| formula | case | method | remark | initial-state contribution to the O 1s binding energy shift from the average over O atoms in the defect-free film [eV] | O 1s binding energy shift without final-state effects, relative to the same atom in the absence of the defect [eV] |
|---|---|---|---|---|---|
| amorphous InGaZnO4 | O atom (bonded to 2 In, 1 Ga and 1 Zn; 3.91 Å from the defect) at an O vacancy holding one H (charge -1; as H on metal; the missing O was bonded to 1 In, 1 Ga and 1 Zn; nearest metals In at 1.8 Å, Zn at 1.9 Å, Ga at 2.1 Å, In at 2.7 Å and In at 3.5 Å) | DFT-r2SCAN | not checked against measurements; a learned potential made the glass; it may ionize in a larger cell; metals trap two of the electrons, and in HSE06 such forms are almost never as stable as charge +1; without the cell's charged background, about 0.2 eV higher per unit of positive charge; with the core hole its sign may differ | 0.28 | -0.02 |
| amorphous In-Ga-Zn oxide (In:Ga:Zn = 3:1:1) | O atom (bonded to 3 In and 1 Ga; 2.97 Å from the defect) at an O vacancy holding two H (charge 0; as two H on metals; the missing O was bonded to 2 In and 2 Zn; nearest metals Zn at 1.9 Å, In at 2.2 Å, Zn at 2.5 Å, In at 2.5 Å and Zn at 3.0 Å) | DFT-r2SCAN | not checked against measurements; a learned potential made the glass; with the core hole its sign may differ | -0.08 | 0.06 |